Calculated properties

DFT (PBEsol) gives ScCuSnS3 (P21/m) a polycrystalline transverse sound velocity of 2.199 km s⁻¹ and an elastic Debye temperature θ<sub>D</sub> of 274.9 K. PET-OMAD-S (machine-learned potential) gives Ca<sub>2</sub>MgIn<sub>3</sub>Zn<sub>4</sub> (#21) a polycrystalline transverse sound velocity of 2.167 km s⁻¹ and an elastic Debye temperature θ<sub>D</sub> of 258.1 K. PET-OMAD-S (machine-learned potential) gives CdZn<sub>2</sub>HgSe<sub>3</sub>Te (#8) a polycrystalline transverse sound velocity of 1.721 km s⁻¹ and an elastic Debye temperature θ<sub>D</sub> of 192.5 K. PET-OMat-S (machine-learned potential) predicts that W8NbMo (P-1) has a polycrystalline transverse sound velocity of 2.700 km s⁻¹ and an elastic Debye temperature θ<sub>D</sub> of 354.4 K.